Simulation summary

rev-vdW-DF2 on r2SCAN+rVV10 geometries gives the reaction Si-H + H2O → Si-OH + H2 of one molecule with one Si-H bond in hydrogenated amorphous silicon carbonitride (SiCN:H) with 39% H (modelled as Si36N22C28H54) (at one 1.48 Å bond picked for a low product, with the attacked Si bonded to 2 H, 1 N and 1 C, and the leaving H to 1 Si) (remark: not checked against measurements; the glass is a bond-switching model) a pre-reaction complex (PRC) formation energy from the free gas molecule and the empty glass host of -0.36 eV. r2SCAN+rVV10 gives the removal of one surface atom as Pt(g) on I adsorbed on clean Pt(111), coverage 1.2 nm⁻² (0.80 nm² surface cell) (remark: not checked against measurements; an upper bound; r2SCAN+rVV10's magnetism here may be an artefact) an energy of removal at the most favourable site found, using surface ligands where any are needed of 7.13 eV.